First-principles data

crystal; system; functional; remark; result
reconstructed OH-terminated a-InGaZnO4 surface; recoil ejection of Zn from the surface, kick along the outward normal to the Zn atom, which has 4 Zn-O bonds to the surface and lies 1.66 Å below the highest atom, 1.16 nm² cell at 0 K, one trajectory after a recoil of 14.99 eV, the departing fragment being the kicked atoms with any ligands that hung on them, less any that have broken away; r²SCAN molecular dynamics; a learned potential made the glass; "rise of the departing fragment (at 70.69 fs) 3.51 Å; rise of the departing fragment (at 90.19 fs) 4.02 Å; rise of the departing fragment (at 111.19 fs) 4.52 Å; rise of the departing fragment (at 154.89 fs) 5.00 Å"
monoclinic HfO2(-111) with a hydroxylated surface of 2.3 μ1-OH and 2.3 bridging OH per nm², onto which 0.8 HCl per nm² were added; recoil ejection of HfCl from the surface, HfCl launched outward along the surface normal with 14.87 eV, all its atoms at one velocity, 6 Hf-O surface bonds, Hf 2.41 Å below the highest atom, 1.31 nm² cell at 0 K, single run, the outgoing fragment being the kicked atoms with any ligands still hanging on, minus any that broke away; r²SCAN molecular dynamics; may be off, as the trajectory didn't conserve energy well; "rise of the departing fragment (at 14.8 fs) 0.53 Å; rise of the departing fragment (at 29.8 fs) 1.02 Å; rise of the departing fragment (at 47.8 fs) 1.53 Å; rise of the departing fragment (at 68.8 fs) 2.02 Å; rise of the departing fragment (at 94.3 fs) 2.51 Å; rise of the departing fragment (at 130.3 fs) 3.01 Å"
F/Al(111) at a coverage of 14.5 atoms/nm²; recoil ejection of AlF from the surface, kick along the outward normal to the group AlF as a whole, which has 1 Al-Al and 4 Al-F bonds to the surface and whose Al lies 1.46 Å below the highest atom, 0.83 nm² cell at 0 K, one trajectory after a recoil of 8.315 eV, the departing fragment being the kicked atoms with any ligands that hung on them, less any that have broken away; r²SCAN molecular dynamics; -; "rise of the departing fragment (at 9 fs) 0.51 Å; rise of the departing fragment (at 20.97 fs) 1.06 Å; rise of the departing fragment (at 34.83 fs) 1.52 Å; rise of the departing fragment (at 55.68 fs) 2.05 Å; rise of the departing fragment (at 79.76 fs) 2.55 Å; rise of the departing fragment (at 105.59 fs) 3.02 Å"
H/Cu(111) at a coverage of 6.1 atoms/nm²; recoil ejection of Cu from the surface, kick along the outward normal to the Cu atom, which has 9 Cu-Cu and 2 Cu-H bonds to the surface and lies 0.94 Å below the highest atom, 0.66 nm² cell at 0 K, one trajectory after a recoil of 5.279 eV, the departing fragment being the kicked atoms with any ligands that hung on them, less any that have broken away; r²SCAN molecular dynamics; -; "rise of the departing fragment (at 13.99 fs) 0.55 Å; rise of the departing fragment (at 27.19 fs) 1.06 Å; rise of the departing fragment (at 40.39 fs) 1.53 Å; rise of the departing fragment (at 55.79 fs) 2.02 Å; rise of the departing fragment (at 73.39 fs) 2.50 Å; rise of the departing fragment (at 99.79 fs) 3.04 Å"
initially bare Mo(110), then modified (added H: 7.2 per nm²); recoil ejection of MoH from the surface, kick along the outward normal to the group MoH as a whole with ligands that it shared with its neighbours, which has 10 Mo-Mo, 1 Mo-H and 2 H-Mo bonds to the surface and whose Mo lies 1.11 Å below the highest atom, 0.84 nm² cell at 0 K, one trajectory after a recoil of 8.089 eV, the departing fragment being the kicked atoms with any ligands that hung on them, less any that have broken away; r²SCAN molecular dynamics; -; "rise of the departing fragment (at 13.99 fs) 0.54 Å; rise of the departing fragment (at 27.19 fs) 1.01 Å; rise of the departing fragment (at 42.59 fs) 1.51 Å; rise of the departing fragment (at 60.13 fs) 2.01 Å; rise of the departing fragment (at 82.13 fs) 2.52 Å; rise of the departing fragment (at 110.73 fs) 3.03 Å"